Calculated properties

BeZn3Te4 (P-43m); HSE06+D3; calculated smallest direct band-gap energy Eg,dir 2.76 eV; calculated band gap in the presence of spin-orbit coupling 2.45 eV; volumetric mass density 5.74 g/cm3; ΔE vs. competing phases 16 meV/atom
MgHg2Cd2Se5 (I-4m2), neutral Cd vacancy; r²SCAN+rVV10; change in net magnetic moment per vacancy 0.00 Bohr magnetons
AlCoLi2O4 (C2/m); r²SCAN+rVV10; volumetric mass density 4.31 g/cm3; ΔE vs. competing phases 0 meV/atom; energy of cohesion 5.33 eV atom⁻¹
TlBS2 (R-3m); r²SCAN+rVV10; bulk modulus B0 29 GPa
NiAs-type SnAu; r2SCAN meta-GGA; bulk modulus B0 86 GPa
Sc3MgCd4 (Im-3m); r2SCAN meta-GGA; E_form -0.30 eV atom⁻¹
CoMn2Ge(011) (Imm2); r2SCAN meta-GGA; E_surf 1.71 J/m²
Cd3HgAs2Br2 (Pmma); r2SCAN meta-GGA; E_form -0.49 eV atom⁻¹